CdSeSn (R3m, no. 160) by RPA@r2SCAN (remark: doubtful: it includes the strain energy of another functional's geometry) -> ΔHf 0.00 eV atom⁻¹
Au4Ga4Se7Te (P3m1, no. 156) by rev-vdW-DF2 -> ΔHf -0.06 eV atom⁻¹
Mo3Se2Te6Zr (P3m1, no. 156) by MACE-MPA-0 (machine-learned potential) (remark: doubtful: it includes the strain energy of another functional's geometry) -> ΔHf -0.51 eV atom⁻¹
Hg2Mg4SeTe5 (P3m1, no. 156) by DFT (PBEsol) -> ΔHf -0.64 eV atom⁻¹